Compound & Symmetry & Case & Functional & Remark & Result \\
\hline
SnTe & R-3m & on the lattice of GeTe & GGA-PBE & doubtful & density of states within about 0.2 eV of the Fermi level 0.106 states/eV per atom \\
Ti & Im-3m & - & AM05 & - & density of states within about 0.2 eV of the Fermi level 2.197 states/eV per atom; mean Fermi velocity 3.100 10⁵ m/s \\
In3Sn & Cmmm & +0.75% biaxial strain in the (010) plane & GGA-PBE & - & density of states within about 0.2 eV of the Fermi level 0.473 states/eV per atom; mean Fermi velocity 9.588 10⁵ m/s; energy relative to the unstrained cell 0.637 meV/atom; mean in-plane stress, positive in tension 0.483 GPa \\
FeB-type YPt & - & +2.4% uniaxial strain along [001] & GGA-PBE & - & density of states within about 0.2 eV of the Fermi level 0.624 states/eV per atom \\
FeCo & Pm-3m & on the lattice of TiCo & PW91 & doubtful & density of states within about 0.2 eV of the Fermi level 0.609 states/eV per atom; mean Fermi velocity 4.322 10⁵ m/s; spin polarisation near the Fermi level -45.10 % \\
Ti3Se4Te2 & P-3m1 & on the lattice of Hf3Se4Te2 & GGA-PBEsol & doubtful & density of states within about 0.2 eV of the Fermi level 0.430 states/eV per atom \\
TaWMoP3 & R3 & - & GGA-PBEsol & - & density of states within about 0.2 eV of the Fermi level 0.502 states/eV per atom \\
ZrVMn & Imma & - & LDA (VWN) & - & density of states within about 0.2 eV of the Fermi level 0.861 states/eV per atom \\
bcc thallium & - & - & PBE+D3(BJ) & - & density of states within about 0.2 eV of the Fermi level 0.463 states/eV per atom; mean Fermi velocity 12.46 10⁵ m/s; Drude plasma energy (mean over directions) 8.445 eV; resistivity times mean free path, ρλ (mean over directions) 9.361 10⁻¹⁶ Ω m²; energy relative to the hcp structure 6.47 meV/atom \\
CaZn2Cu3 & Cmmm & -1.5% uniaxial strain along [100] & PW91 & doubtful: the k-mesh, or the interpolation on it, may be too coarse & density of states within about 0.2 eV of the Fermi level 0.461 states/eV per atom \\
Ni2In-type Cu2In & - & - & GGA-PBEsol & - & density of states within about 0.2 eV of the Fermi level 0.193 states/eV per atom \\
tantalum ditelluride & - & two-dimensional structure & BLYP & - & density of states within about 0.2 eV of the Fermi level 0.773 states/eV per atom \\
Cu2Al3 & P-3m1 & +0.8% biaxial strain in the (0001) plane & DFT-LDA & - & density of states within about 0.2 eV of the Fermi level 0.258 states/eV per atom; energy relative to the unstrained cell 1.644 meV/atom; mean in-plane stress, positive in tension 2.111 GPa \\
rock-salt scandium monosulfide & - & - & GGA-PBE & - & density of states within about 0.2 eV of the Fermi level 0.544 states/eV per atom; mean Fermi velocity 7.109 10⁵ m/s; shear modulus (Hill average) 52.71 GPa; Young's modulus (Hill average) 134.6 GPa; elastic constant C11 238.4 GPa; elastic constant C12 31.36 GPa \\
Fe5Co2Pt2Ni & P4/mmm & +1% uniaxial strain along [110] & GGA-PBEsol & - & density of states within about 0.2 eV of the Fermi level 0.815 states/eV per atom; spin polarisation near the Fermi level -55.22 %; largest spin moment on one atom 2.756 μB; energy relative to the unstrained cell 0.629 meV/atom; uniaxial stress, positive in tension 1.966 GPa \\
CrMoO6 & P4/mmm & - & r²SCAN & - & density of states within about 0.2 eV of the Fermi level 0.355 states/eV per atom; largest spin moment on one atom 1.019 μB \\
AuZn2Ga2 & Ccc2 & - & PBE+D3 & doubtful: the k-mesh, or the interpolation on it, may be too coarse & density of states within about 0.2 eV of the Fermi level 0.308 states/eV per atom \\
PdCo2PtGe2 & P-6m2 & - & GGA-PBE & - & density of states within about 0.2 eV of the Fermi level 0.723 states/eV per atom; spin polarisation near the Fermi level -42.41 %; largest spin moment on one atom 1.317 μB \\
Hf2TiN2 & R3m & - & RPBE & doubtful: the average over energy may be far from the value at the Fermi level itself, and can even change the other way & density of states within about 0.2 eV of the Fermi level 0.357 states/eV per atom \\
A15 V3Pt & Pm-3n & - & r²SCAN & - & density of states within about 0.2 eV of the Fermi level 1.298 states/eV per atom \\
RhCo & R-3m & +2% uniaxial strain along [11-20], other dimensions held & GGA-PBE & - & density of states within about 0.2 eV of the Fermi level 1.490 states/eV per atom; mean Fermi velocity 3.403 10⁵ m/s; spin polarisation near the Fermi level -35.08 %; largest spin moment on one atom 1.939 μB; energy relative to the unstrained cell 5.705 meV/atom; uniaxial stress, positive in tension 7.067 GPa \\
HfTiN2 & P4/mmm & - & r²SCAN & - & density of states within about 0.2 eV of the Fermi level 0.397 states/eV per atom; mean Fermi velocity 7.640 10⁵ m/s \\
NaBaSnBiO6 & F-43m & - & WC & doubtful & density of states within about 0.2 eV of the Fermi level 0.213 states/eV per atom \\
Ta2WMo2 & Fmmm & +0.8% uniaxial strain along [001] & GGA-PBE & - & density of states within about 0.2 eV of the Fermi level 0.554 states/eV per atom \\